Computed values

According to SevenNet-0 (machine-learned potential), Zn(Al) (next to 9 Al and 2 Ru) in Al12CuRu in Amm2, No. 38 (1/48 substitution) has a substitution energy of 0.15 eV.
According to r2SCAN meta-GGA, Al substituting for Mo (site 4 of 4) in Mo2S2SeTe in P3m1 (1 in 12) (remark: doubtful: it includes the strain energy of another functional's geometry) has a substitution energy of 2.34 eV.
According to DFT (PBEsol), Ni(Ru) in fcc Ru (1/27 substitution) has a substitution energy of 0.15 eV.
According to PET-OMat-S (machine-learned potential), Zn(Al) (site 2 of 2) in Al2As6Ga5P in Cm, No. 8 (1/6 substitution) has a substitution energy of 0.82 eV.
According to PET-OMat-S (machine-learned potential), Al(Ge) (6-fold site) in Ge2N4Si in Imma, No. 74 (1/8 substitution) has a substitution energy of -1.74 eV.
At the r2SCAN+D3(BJ) level, Bi(S) (site 1 of 3) in MoS3SeTa in P3m1, No. 156 (1/12 substitution) shows a substitution energy of 2.56 eV.
According to SevenNet-l3i5 (machine-learned potential), Nb(Ti) (site 7 of 7) in ordered Hf0.125Ti0.875Si in Pm, No. 6 (1/14 substitution) has a substitution energy of 0.36 eV.
According to optB88-vdW, Bi(Mo) (next to 6 S) in MoSSe in P-6m2, No. 187 (1/8 substitution) (remark: doubtful: it includes the strain energy of another functional's geometry) has a substitution energy of 5.16 eV.
According to PBE+D3(BJ), Bi(Se) (site 1 of 2) in SSeW in P-1, No. 2 (1/8 substitution) has a substitution energy of 2.38 eV.
At the DFT (PBEsol) level, Nb(Ti) in Hf2N5Ti2Zr in C2/m, No. 12 (1/6 substitution) shows a substitution energy of 1.23 eV.
According to DFT (PBEsol), As(Sb) in NaCl-type SbY (1/16 substitution) has a substitution energy of -0.57 eV.
According to SevenNet-l3i5+D3(BJ) (machine-learned potential), Te(I) in matlockite-type BaFI in P4/nmm, No. 129 (1/8 substitution) has a substitution energy of 2.29 eV.
According to DFT (PBEsol), Li(Pd) (9-fold site) in AlPdY in P31m, No. 157 (1/9 substitution) has a substitution energy of 2.13 eV.
According to r2SCAN+rVV10, Ta(Mo) in MoS6W2 in P1, No. 1 (1/4 substitution) (remark: doubtful: it includes the strain energy of another functional's geometry) has a substitution energy of -0.69 eV.
According to DFT (PBE), Al(Zn) (next to 4 S) in ordered ZnS0.5Se0.5 in P-4m2, No. 115 (1/16 substitution) has a substitution energy of 0.81 eV.
According to vdW-DF-cx, Sn(Al) in 2H-AlN (1/24 substitution) (remark: doubtful: it includes the strain energy of another functional's geometry) has a substitution energy of 5.68 eV.
At the DFT (PBE) level, Ga(Si) (next to 4 Pt, 3 Ti and 2 Zr) in Pt2Si2TiZr in Pmn2_1, No. 31 (1/8 substitution) (remark: doubtful: it includes the strain energy of another functional's geometry) shows a substitution energy of 0.79 eV.
According to PET-MAD-S 1.6+D3(BJ) (machine-learned potential), Si(Al) in ordered AlSb0.75As0.25 in P-43m, No. 215 (1/16 substitution) has a substitution energy of 0.99 eV.
According to DFT (PBE), In(Zn) (site 1 of 2) in CdO3Zn2 in P3m1, No. 156 (1/8 substitution) has a substitution energy of -0.02 eV.
According to DFT (PBEsol), Zn(Al) in ordered In0.75Al0.25P in P-42m, No. 111 (1-in-4 doping, with -2.4% equibiaxial strain parallel to (001)) (remark: doubtful) has a substitution energy of 1.25 eV.
According to DFT (PBE), Sn(Sb) in GeSbScTe4 in R3m, No. 160 (1/4 substitution) (remark: doubtful: it includes the strain energy of another functional's geometry) has a substitution energy of -0.65 eV.
According to r2SCAN+rVV10, Y(Hf) in HfS3SeTa in P3m1, No. 156 (1/4 substitution) has a substitution energy of 0.28 eV.
According to r2SCAN meta-GGA, Si substituting for B in Mg3BN3 in P63/mmc (1 in 8) (remark: doubtful: it includes the strain energy of another functional's geometry) has a substitution energy of 2.82 eV.
At the DFT (PBE) level, Cd(Al) (site 3 of 3) in Al6TaTi in Cmmm, No. 65 (+1.5% (001) epitaxial strain ({110} in tetragonal indexing), dopant fraction 1/24) shows a substitution energy of 1.39 eV.